DFT results

Within rev-vdW-DF2, a 2D sheet of Nb1 Se2 (two monolayers stacked with a 180° twist, selenium above niobium) is found to have a density of states within about 0.2 eV of the Fermi level of 0.926 states/eV per atom and a binding energy of the two layers of 0.378 J/m².

Within LDA, a sheet of TiSe2 (two layers, parallel, Se over a deeper Se) is found to have a density of states within about 0.2 eV of the Fermi level of 0.294 states/eV per atom and a binding energy of the two layers of 0.314 J/m².

Within LDA, a 2D sheet of Co1 Te2 is found to have a density of states within about 0.2 eV of the Fermi level of 0.565 states/eV per atom.

A sheet of In2GaSe4 (two layers, parallel, Se over Se) was studied in rev-vdW-DF2, where its density of states within about 0.2 eV of the Fermi level equals 0.440 states/eV per atom.

Within PBE+D3(BJ), a 2D sheet of S2 Ta1 (bilayer, 180° twist, S above a hollow site) is found to have a density of states within about 0.2 eV of the Fermi level of 0.738 states/eV per atom and a binding energy of the two layers of 0.539 J/m².

Within PBE+D3(BJ), a sheet of HfSTe (two layers, parallel, Te over Hf) is found to have a density of states within about 0.2 eV of the Fermi level of 0.218 states/eV per atom and a binding energy of the two layers of 0.380 J/m².

A 2D sheet of Si1 Te2 (bilayer, 0° twist, Te atop Si) was studied in PBE+D3(BJ), where its density of states within about 0.2 eV of the Fermi level equals 0.476 states/eV per atom and its binding energy of the two layers equals 0.382 J/m².

Within LDA, a 2D sheet of Ir1 O2 (bilayer, one layer rotated by 180°, O over deeper-lying O) is found to have a density of states within about 0.2 eV of the Fermi level of 0.823 states/eV per atom and a binding energy of the two layers of 0.488 J/m².

Within LDA (VWN), a 2D sheet of In2 Te3 (two monolayers in the same orientation, tellurium above tellurium) is found to have a density of states within about 0.2 eV of the Fermi level of 0.455 states/eV per atom.

Within rev-vdW-DF2, a sheet of B2CTe (two layers, parallel, B over B) is found to have a density of states within about 0.2 eV of the Fermi level of 0.329 states/eV per atom and a binding energy of the two layers of 0.622 J/m².

Within PBE, a sheet of HfSeTe (two layers, parallel, Te over Se) is found to have a density of states within about 0.2 eV of the Fermi level of 0.212 states/eV per atom.

Within r2SCAN, a 2D sheet of Nb1 S1 Se1 (bilayer, 180° twist, Se above a hollow site) is found to have a density of states within about 0.2 eV of the Fermi level of 0.857 states/eV per atom.

A 2D sheet of Cr1 I1 P1 (bilayer, 180° twist, P above a hollow site) was studied in rSCAN, where its density of states within about 0.2 eV of the Fermi level equals 0.489 states/eV per atom, its spin polarisation near the Fermi level equals 99.91 % and its largest spin moment on one atom equals 2.603 μB.

A 2D sheet of Cl1 Zr1 (two monolayers in the same orientation, chlorine above chlorine) was studied in LDA (remark: doubtful), where its density of states within about 0.2 eV of the Fermi level equals 0.251 states/eV per atom.

A 2D sheet of I1 N1 Nb1 was studied in LDA, where its density of states within about 0.2 eV of the Fermi level equals 0.557 states/eV per atom.

A 2D sheet of Te2 V1 (bilayer, parallel stacking, Te above a hollow site) was studied in PBE (remark: doubtful), where its density of states within about 0.2 eV of the Fermi level equals 0.227 states/eV per atom and its spin polarisation near the Fermi level equals -29.61 %.

Within LDA, a 2D sheet of Cl2 In1 Y1 is found to have a density of states within about 0.2 eV of the Fermi level of 0.965 states/eV per atom.

A 2D sheet of Te2 Zr1 (bilayer, 0° twist, Te atop Zr) was studied in LDA (VWN), where its density of states within about 0.2 eV of the Fermi level equals 0.329 states/eV per atom.

A 2D sheet of Bi3 N4 was studied in LDA, where its density of states within about 0.2 eV of the Fermi level equals 0.620 states/eV per atom.

Within LDA, a sheet of GeGaSbTe4 (two layers, parallel, Te over Te) is found to have a density of states within about 0.2 eV of the Fermi level of 0.657 states/eV per atom.

A 2D sheet of Nb1 S2 (bilayer, 180° twist, S above a hollow site) was studied in PBEsol, where its density of states within about 0.2 eV of the Fermi level equals 0.822 states/eV per atom.

Within PBE, a 2D sheet of Nb1 O1 S1 (bilayer, parallel stacking, O above a hollow site) is found to have a density of states within about 0.2 eV of the Fermi level of 1.191 states/eV per atom.

A 2D sheet of Ge1 Hg1 Se2 (two monolayers stacked with a 180° twist, selenium above mercury) was studied in r2SCAN, where its density of states within about 0.2 eV of the Fermi level equals 0.150 states/eV per atom.

A 2D sheet of Mg1 S3 Si1 was studied in rev-vdW-DF2, where its density of states within about 0.2 eV of the Fermi level equals 0.331 states/eV per atom.

Within r2SCAN, a sheet of GaSb (two layers, parallel, Sb over Sb) is found to have a density of states within about 0.2 eV of the Fermi level of 0.389 states/eV per atom.

A sheet of CdSiSeTe2 (two layers, turned 180°, Te over Te) was studied in LDA (remark: doubtful), where its density of states within about 0.2 eV of the Fermi level equals 0.379 states/eV per atom.

A 2D sheet of Pt2 Se1 Te1 was studied in LDA, where its density of states within about 0.2 eV of the Fermi level equals 0.616 states/eV per atom.

A 2D sheet of Se1 Te1 Zr1 (two monolayers in the same orientation, selenium above selenium) was studied in PBEsol, where its density of states within about 0.2 eV of the Fermi level equals 0.262 states/eV per atom.

Within LDA, a 2D sheet of Al2 S4 Zn1 (bilayer, 0° twist, S atop Al) is found to have a density of states within about 0.2 eV of the Fermi level of 0.109 states/eV per atom.

Within WC, a 2D sheet of Pt1 Te1 (bilayer, 0° twist, Te atop Pt) is found to have a density of states within about 0.2 eV of the Fermi level of 0.556 states/eV per atom.

A 2D sheet of S2 V1 (bilayer, 180° twist, S above a hollow site) was studied in PBE+D3(BJ), where its density of states within about 0.2 eV of the Fermi level equals 0.411 states/eV per atom, its spin polarisation near the Fermi level equals -25.20 %, its largest spin moment on one atom equals 0.788 μB and its binding energy of the two layers equals 0.579 J/m².

A sheet of Pt2STe (two layers, turned 180°, S over Pt) was studied in RPBE, where its density of states within about 0.2 eV of the Fermi level equals 0.543 states/eV per atom.